Relaxed structures from a DFT study of atomic H adsorbed on Al-terminated Al3Ta(110) precovered with 5.7 I per nm²

They can include metastable forms and reference structures, such as a clean host or a free molecule. Learned potentials proposed many of the starting structures, and made any amorphous part.

A slab (Al66HI8Ta18), relaxed in rev-vdW-DF2 with the first 48 atoms held:
93
Lattice="10.8783 0 0 -2.7196 12.8247 0 0 0 25" pbc="T T F"
Al 1.36 2.138 6
Al 4.079 2.138 6
Al 6.799 2.138 6
Al 9.518 2.138 6
Al -1.36 6.412 6
Al 1.36 6.412 6
Al 4.079 6.412 6
Al 6.799 6.412 6
Al -1.36 10.687 6
Al 1.36 10.687 6
Al 4.079 10.687 6
Al 6.799 10.687 6
Al 0 0 7.36
Ta 2.72 0 7.36
Al 5.439 0 7.36
Ta 8.159 0 7.36
Ta 0 4.275 7.36
Al 2.72 4.275 7.36
Ta 5.439 4.275 7.36
Al 8.159 4.275 7.36
Al 0 8.55 7.36
Ta 2.72 8.55 7.36
Al 5.439 8.55 7.36
Ta 8.159 8.55 7.36
Al 1.36 2.138 8.72
Al 4.079 2.138 8.72
Al 6.799 2.138 8.72
Al 9.518 2.138 8.72
Al -1.36 6.412 8.72
Al 1.36 6.412 8.72
Al 4.079 6.412 8.72
Al 6.799 6.412 8.72
Al -1.36 10.687 8.72
Al 1.36 10.687 8.72
Al 4.079 10.687 8.72
Al 6.799 10.687 8.72
Ta 0 0 10.079
Al 2.72 0 10.079
Ta 5.439 0 10.079
Al 8.159 0 10.079
Al 0 4.275 10.079
Ta 2.72 4.275 10.079
Al 5.439 4.275 10.079
Ta 8.159 4.275 10.079
Ta 0 8.55 10.079
Al 2.72 8.55 10.079
Ta 5.439 8.55 10.079
Al 8.159 8.55 10.079
Al 6.801 2.137 11.409
Al 9.518 2.149 11.414
Al 1.36 2.155 11.408
Al 1.349 6.417 11.413
Al 6.809 6.396 11.418
Al -1.364 10.687 11.419
Al 1.357 10.696 11.417
Al 4.077 10.695 11.421
Al 6.796 10.682 11.424
Al 4.07 2.133 11.461
Al -1.358 6.41 11.473
Al 4.084 6.407 11.467
Ta 5.441 4.246 12.707
Ta 2.723 8.565 12.702
Ta -0.014 12.795 12.73
Ta 5.435 12.808 12.712
Ta 8.166 8.53 12.787
Ta 0 4.304 12.893
Al 0.027 8.592 12.901
Al 5.429 0.002 12.992
Al 2.749 4.28 13.022
Al 8.148 4.258 12.964
Al 8.144 12.786 12.957
Al 5.417 8.513 13.085
Al 1.45 2.014 14.021
Al 9.447 2.037 14.107
Al 6.722 2.154 14.097
Al 6.679 6.321 14.089
Al 1.402 6.511 14.102
Al -1.352 10.696 14.132
Al 1.348 10.69 14.137
Al 4.098 10.68 14.129
Al 6.774 10.682 14.137
Al 4.078 2.135 14.266
Al 4.051 6.4 14.258
Al 9.487 6.509 14.273
H 8.506 8.209 14.552
I 0.337 3.548 15.91
I 7.799 5.822 16.433
I 0.317 7.44 16.391
I 7.883 1.742 16.479
I 2.771 10.874 16.514
I 8.152 11.031 16.513
I 4.018 6.394 16.849
I 3.903 1.986 16.85

A slab (Al66HI8Ta18), relaxed in rev-vdW-DF2 with the first 48 atoms held:
93
Lattice="10.8783 0 0 -2.7196 12.8247 0 0 0 25" pbc="T T F"
Al 1.36 2.138 6
Al 4.079 2.138 6
Al 6.799 2.138 6
Al 9.518 2.138 6
Al -1.36 6.412 6
Al 1.36 6.412 6
Al 4.079 6.412 6
Al 6.799 6.412 6
Al -1.36 10.687 6
Al 1.36 10.687 6
Al 4.079 10.687 6
Al 6.799 10.687 6
Al 0 0 7.36
Ta 2.72 0 7.36
Al 5.439 0 7.36
Ta 8.159 0 7.36
Ta 0 4.275 7.36
Al 2.72 4.275 7.36
Ta 5.439 4.275 7.36
Al 8.159 4.275 7.36
Al 0 8.55 7.36
Ta 2.72 8.55 7.36
Al 5.439 8.55 7.36
Ta 8.159 8.55 7.36
Al 1.36 2.138 8.72
Al 4.079 2.138 8.72
Al 6.799 2.138 8.72
Al 9.518 2.138 8.72
Al -1.36 6.412 8.72
Al 1.36 6.412 8.72
Al 4.079 6.412 8.72
Al 6.799 6.412 8.72
Al -1.36 10.687 8.72
Al 1.36 10.687 8.72
Al 4.079 10.687 8.72
Al 6.799 10.687 8.72
Ta 0 0 10.079
Al 2.72 0 10.079
Ta 5.439 0 10.079
Al 8.159 0 10.079
Al 0 4.275 10.079
Ta 2.72 4.275 10.079
Al 5.439 4.275 10.079
Ta 8.159 4.275 10.079
Ta 0 8.55 10.079
Al 2.72 8.55 10.079
Ta 5.439 8.55 10.079
Al 8.159 8.55 10.079
Al 6.801 2.137 11.41
Al 9.518 2.149 11.415
Al 1.36 2.155 11.408
Al 1.348 6.416 11.414
Al 6.809 6.396 11.418
Al -1.364 10.687 11.419
Al 1.357 10.696 11.417
Al 4.078 10.694 11.421
Al 6.796 10.682 11.424
Al 4.07 2.134 11.46
Al -1.358 6.409 11.473
Al 4.084 6.407 11.466
Ta 5.441 4.246 12.706
Ta 2.722 8.563 12.702
Ta -0.014 12.795 12.73
Ta 5.435 12.808 12.711
Ta 8.165 8.53 12.787
Ta -0.001 4.303 12.892
Al 0.026 8.591 12.901
Al 5.429 0.002 12.992
Al 2.748 4.279 13.02
Al 8.147 4.256 12.965
Al 8.144 12.785 12.956
Al 5.417 8.513 13.085
Al 1.45 2.013 14.021
Al 9.444 2.036 14.109
Al 6.722 2.151 14.099
Al 6.679 6.321 14.089
Al 1.401 6.51 14.103
Al -1.353 10.696 14.132
Al 1.348 10.689 14.136
Al 4.098 10.681 14.13
Al 6.773 10.682 14.136
Al 4.078 2.135 14.264
Al 4.051 6.398 14.257
Al 9.486 6.508 14.273
H 8.499 8.205 14.553
I 0.327 3.542 15.907
I 7.793 5.821 16.434
I 0.311 7.44 16.39
I 7.874 1.739 16.484
I 2.766 10.87 16.514
I 8.147 11.029 16.513
I 3.895 1.987 16.848
I 4.011 6.385 16.849

A slab (Al66HI8Ta18), relaxed in rev-vdW-DF2 with the first 48 atoms held:
93
Lattice="10.8783 0 0 -2.7196 12.8247 0 0 0 25" pbc="T T F"
Al 1.36 2.138 6
Al 4.079 2.138 6
Al 6.799 2.138 6
Al 9.518 2.138 6
Al -1.36 6.412 6
Al 1.36 6.412 6
Al 4.079 6.412 6
Al 6.799 6.412 6
Al -1.36 10.687 6
Al 1.36 10.687 6
Al 4.079 10.687 6
Al 6.799 10.687 6
Al 0 0 7.36
Ta 2.72 0 7.36
Al 5.439 0 7.36
Ta 8.159 0 7.36
Ta 0 4.275 7.36
Al 2.72 4.275 7.36
Ta 5.439 4.275 7.36
Al 8.159 4.275 7.36
Al 0 8.55 7.36
Ta 2.72 8.55 7.36
Al 5.439 8.55 7.36
Ta 8.159 8.55 7.36
Al 1.36 2.138 8.72
Al 4.079 2.138 8.72
Al 6.799 2.138 8.72
Al 9.518 2.138 8.72
Al -1.36 6.412 8.72
Al 1.36 6.412 8.72
Al 4.079 6.412 8.72
Al 6.799 6.412 8.72
Al -1.36 10.687 8.72
Al 1.36 10.687 8.72
Al 4.079 10.687 8.72
Al 6.799 10.687 8.72
Ta 0 0 10.079
Al 2.72 0 10.079
Ta 5.439 0 10.079
Al 8.159 0 10.079
Al 0 4.275 10.079
Ta 2.72 4.275 10.079
Al 5.439 4.275 10.079
Ta 8.159 4.275 10.079
Ta 0 8.55 10.079
Al 2.72 8.55 10.079
Ta 5.439 8.55 10.079
Al 8.159 8.55 10.079
Al 4.078 2.139 11.443
Al 6.803 2.13 11.412
Al 9.52 2.124 11.4
Al 4.088 6.42 11.415
Al 9.513 6.41 11.418
Al -1.355 10.69 11.436
Al 1.355 10.695 11.43
Al 4.08 10.702 11.414
Al 6.806 10.697 11.415
Al 1.36 2.13 11.456
Al 1.351 6.421 11.451
Al 6.804 6.42 11.456
Ta 0.004 4.28 12.693
Ta 5.442 4.304 12.72
Ta 2.72 8.566 12.702
Ta 0.001 12.815 12.74
Ta 8.156 8.517 12.791
Al 8.159 4.299 12.911
Al 5.415 8.531 12.92
Ta 5.444 12.803 12.871
Al 5.422 0.001 12.976
Al 0.022 8.529 13.05
Al -2.696 12.817 12.978
Al 2.715 4.268 13.088
Al 9.656 2.274 14.015
Al 6.665 2.28 14.066
Al -1.251 6.329 14.115
Al 4.059 6.422 14.117
Al 4.063 10.607 14.122
Al 6.814 10.614 14.129
Al -1.332 10.694 14.149
Al 1.335 10.69 14.143
Al 1.394 2.114 14.235
Al 4.028 2.11 14.187
Al 1.396 6.427 14.231
Al 6.774 6.394 14.263
H 7.867 8.055 14.546
I 8.208 0.926 15.836
I 8.402 5.559 16.375
I 5.025 7.259 16.458
I 8.081 10.826 16.538
I 2.774 10.948 16.521
I 4.754 2.423 16.686
I 0.875 2.229 16.783
I 1.133 6.888 16.775

A slab (Al66I8Ta18), relaxed in rev-vdW-DF2 with the first 48 atoms held:
92
Lattice="10.8783 0 0 -2.7196 12.8247 0 0 0 25" pbc="T T F"
Al 1.36 2.138 6
Al 4.079 2.138 6
Al 6.799 2.138 6
Al 9.518 2.138 6
Al -1.36 6.412 6
Al 1.36 6.412 6
Al 4.079 6.412 6
Al 6.799 6.412 6
Al -1.36 10.687 6
Al 1.36 10.687 6
Al 4.079 10.687 6
Al 6.799 10.687 6
Al 0 0 7.36
Ta 2.72 0 7.36
Al 5.439 0 7.36
Ta 8.159 0 7.36
Ta 0 4.275 7.36
Al 2.72 4.275 7.36
Ta 5.439 4.275 7.36
Al 8.159 4.275 7.36
Al 0 8.55 7.36
Ta 2.72 8.55 7.36
Al 5.439 8.55 7.36
Ta 8.159 8.55 7.36
Al 1.36 2.138 8.72
Al 4.079 2.138 8.72
Al 6.799 2.138 8.72
Al 9.518 2.138 8.72
Al -1.36 6.412 8.72
Al 1.36 6.412 8.72
Al 4.079 6.412 8.72
Al 6.799 6.412 8.72
Al -1.36 10.687 8.72
Al 1.36 10.687 8.72
Al 4.079 10.687 8.72
Al 6.799 10.687 8.72
Ta 0 0 10.079
Al 2.72 0 10.079
Ta 5.439 0 10.079
Al 8.159 0 10.079
Al 0 4.275 10.079
Ta 2.72 4.275 10.079
Al 5.439 4.275 10.079
Ta 8.159 4.275 10.079
Ta 0 8.55 10.079
Al 2.72 8.55 10.079
Ta 5.439 8.55 10.079
Al 8.159 8.55 10.079
Al 6.801 2.14 11.409
Al 9.52 2.15 11.412
Al 1.365 2.155 11.409
Al 1.35 6.418 11.419
Al 6.809 6.401 11.423
Al -1.36 10.683 11.419
Al 1.357 10.695 11.419
Al 4.07 10.697 11.419
Al 6.794 10.682 11.419
Al 4.075 2.137 11.463
Al -1.355 6.405 11.453
Al 4.081 6.408 11.461
Ta 5.454 4.26 12.712
Ta 8.155 8.534 12.727
Ta 2.716 8.564 12.701
Ta -0.01 12.793 12.732
Ta 5.436 12.804 12.719
Ta 0.009 4.306 12.886
Al -0.004 8.576 12.948
Al 5.432 0 12.995
Al 2.756 4.284 13.017
Al 8.157 4.276 12.97
Al 8.147 12.776 12.965
Al 5.428 8.512 13.069
Al 1.455 2.011 14.023
Al 9.461 2.047 14.102
Al 6.727 2.165 14.091
Al 6.753 6.384 14.114
Al 1.416 6.513 14.118
Al -1.358 10.673 14.137
Al 1.349 10.681 14.139
Al 4.098 10.668 14.13
Al 6.784 10.662 14.132
Al 4.088 6.394 14.247
Al 4.086 2.139 14.264
Al 9.493 6.514 14.268
I 0.327 3.545 15.906
I 0.317 7.418 16.413
I 7.893 1.71 16.461
I 7.797 5.804 16.484
I 2.78 10.886 16.516
I 8.142 10.964 16.534
I 3.906 2 16.849
I 4.002 6.377 16.833
